Simulation summary

hydroxyl-terminated MgO(111) slab (13.1 bridging OH/nm²) that has adsorbed 6.6 HCl/nm², 0.92 nm² slab cell
functional: r²SCAN+rVV10
remark: a rebuilt layer, which a real surface needn't reach; from a provisional projection
mean ICOHP of the intact back bonds to O before the modification (surface Mg bonded to 1 Cl of the added atoms): -1.42 eV
mean ICOHP of the intact back bonds to O after the modification (surface Mg bonded to 1 Cl of the added atoms): -1.38 eV

Si0.5Ge0.5(100)-(2×1), with one H on each dimer atom, then modified (H replaced by Cl: 1.6 per nm²), recoil ejection of Cl from the surface, kick along the outward normal to the Cl atom, which has 1 Cl-Si bond to the surface and is outermost, 1.22 nm² cell at 0 K
functional: r2SCAN
length of its Cl-Si bond to the surface (before the kick): 2.08 Å
Bader charge of the kicked Cl (before the kick): -0.76 e

aqueous cleavage of the Si-C bond of SiF3-CH=CH2 (a cluster model of a low-k film, as made or after a plasma) by water, 3 additional explicit water molecules, pure water, associative pathway, not the lowest one found
functional: DLPNO-CCSD(T)/CBS//B3LYP-D4 plus ωB97M-V/SMD solvation
remark: this method missed its lab check
Gibbs energy barrier at 25 °C (largest rise from the reactants or any minimum reached first): 137.4 kJ/mol

cubic CeO$_{2}$ (Fm$\bar{3}$m, no. 225), CaF2-type, under uniaxial tensile stress along [100]
functional: r2SCAN
remark: run without spin, though a magnetic state lies lower at the highest stress
true tensile stress (at 1% tensile strain): 3.11 GPa
true tensile stress (at 2.5% tensile strain): 7.65 GPa
true tensile stress (at 5% tensile strain): 15.0 GPa

a Ga dangling bond (backed by three N) with Si in place of the Ga near the interface of Si3N4 on the polar faces of GaN, 0.6 Å into the GaN from interface 1, the Ga face, (0001), of GaN against Si3N4
functional: HSE06
remark: one site in one model; this method missed its lab check
isotropic Si-29 hyperfine coupling of the atom with the most spin (charge state +1): -651.4 MHz

amorphous In-Ga mixed oxide with a molar In-to-Ga ratio of 3:1, In atom (neighbours O at 2.07, 2.11, 2.14 and 2.34 Å; H at 1.73 Å; nearest metal In at 3.45 Å; 1.73 Å from the defect) at interstitial H (charge -1; as H on metal; nearest metals In at 1.7 Å, In at 2.0 Å, In at 3.0 Å, In at 3.3 Å and In at 3.4 Å)
functional: r²SCAN ΔSCF
remark: not checked against measurements; a learned potential made the glass; usually not the lowest form at this charge; without the cell's charged background, about 0.2 eV higher per unit of positive charge
core-level In 3d binding-energy shift (relative to its element's mean in the defect-free film): -0.18 eV

layered hexagonal (held flat) GaN with Li on 8.33% of the cation sites and Ti on 16.7% of the cation sites, stress-free, one quasi-random Ga36Ti8Li4N48 cell
functional: HSE06 on r²SCAN+rVV10 geometries
remark: this method missed its lab check
calculated band gap (counting any defect levels): 2.13 eV

the aqueous cleavage of the Si-O bond of SiF3-OSi(OH)3 (a cluster model of SiO2) by water, 6 further explicit waters, in pure water, associative path
functional: ωB97M-V/SMD//B3LYP-D4
remark: this method missed its lab check; in ωB97M-V/SMD it lies below a neighboring minimum, so is no barrier from that side
Gibbs energy of the second transition state relative to the separated reactants (H transfer, 25 °C): -7.6 kJ/mol

single Pd adatom at a close-packed step of fcc Co(100)
functional: transition-state theory on r²SCAN+rVV10 with RPBE's prefactor
remark: this method missed its lab check on barriers
rate per path of hopping along the step's foot (25 °C): 6.4e+07 s⁻¹
rate per path of hopping along the step's foot (100 °C): 5.4e+08 s⁻¹
rate per path of hopping along the step's foot (250 °C): 6e+09 s⁻¹
rate per path of hopping along the step's foot (400 °C): 2.3e+10 s⁻¹

H$_{3}$O⁺-assisted hydrolysis of Si(OSiH$_{3}$)F$_{2}$–OSiH$_{3}$ (a cluster mimicking SiO$_{2}$) at the Si–O bond in water, no additional explicit H2O molecules, 1 mol/L etchant, associative route
functional: DLPNO-CCSD(T)/CBS//B3LYP-D4 plus ωB97M-V/SMD solvation
remark: this method missed its lab check; a structure keeps a stray imaginary mode; with so few waters the separated reactants lie too high, so the etchant seems too reactive
Gibbs energy of the reactant complex relative to the separated reactants (25 °C): 33.2 kJ/mol

Bi/Rh(111) (single adatom)
functional: PBEsol
remark: the same calculation in r2SCAN+rVV10 missed its lab check on barriers
hopping diffusion barrier in the easiest direction: 0.167 eV

amorphous 2:3:1 indium-gallium-zinc oxide, O atom (bonded to 2 In and 2 Ga; to 1 In and 2 Ga without the defect; 2.94 Å from the defect) at interstitial H (charge -1; as H on metal; nearest metals In at 1.7 Å, In at 3.0 Å, Ga at 3.1 Å, Ga at 3.3 Å and Ga at 3.6 Å)
functional: r2SCAN
remark: such values missed their lab check; a learned potential made the glass; usually not the lowest form at this charge; the sign means little, as η is near 1
quadrupole coupling C_Q of ¹⁷O: 3.01 MHz
field-gradient asymmetry η: 0.93

bare Ge(100), with buckled dimers (p(2×2)), reaction TiCl3* → TiCl2* + Cl* (further dissociation; following TiCl4 → TiCl3* + Cl*; the grafted Ti is bonded to two Ge of the surface), 1.28 nm² cell
functional: transition-state theory on RPBE//r²SCAN+rVV10
remark: not checked against measurements; a spin crossing wasn't calculated
log10 of the rate constant of crossing the barrier in s⁻¹ (100 °C): -10.2
log10 of the rate constant of crossing the barrier in s⁻¹ (200 °C): -5.4
log10 of the rate constant of crossing the barrier in s⁻¹ (300 °C): -2.3
log10 of the rate constant of crossing the barrier in s⁻¹ (400 °C): -0.1

amorphous SiO$_{2}$ with a surface OH density of 4.1 nm⁻², reaction O-H* + O-Pd(hfac)* → (O)2Pd* + Hhfac (later ligand exchange; following O-H* + Pd(hfac)2 → O-Pd(hfac)* + Hhfac; the grafted Pd is bonded to one O and one OH of the surface), A$_{cell}$ = 1.45 nm²
functional: HSE06-D3(BJ)//r²SCAN+rVV10 with a ωB97M-V cluster correction
remark: r2SCAN+rVV10 missed its lab check on barriers; may be largely strain; one patch of a glass that a learned potential made
activation barrier (from the start of the path): 1.46 eV
reverse barrier (from the adsorbed products): 0.11 eV

gas-phase oxidative addition Ir(hfac)(CO) + SiH$_{2}$Cl$_{2}$ → Ir(SiH$_{2}$Cl)(hfac)Cl(CO), hfac = 1,1,1,5,5,5-hexafluoropentane-2,4-dionate, hfac: hexafluoroacetylacetonate
functional: PBE0-D3(BJ)//ωB97X-D3(BJ)
remark: the same calculation in ωB97M-V missed its lab check on transition metals' reaction enthalpies
reaction enthalpy at 298 K: -189.3 kJ/mol

ferroelectric Pca2_1 HfO$_{2}$(111) film sandwiched between Ru(0001) electrodes under short-circuit conditions, 6 cation planes thick, hcp Ru strained to fit the film, abrupt single-domain model, polarization counted from cubic fluorite, with 1/2 O removed for each outermost cation at its top interface, polarized toward the top interface
functional: RPBE on r²SCAN+rVV10 geometries
remark: not checked against measurements
shift of the top interface's electron barrier from the stoichiometric interface's: -0.44 eV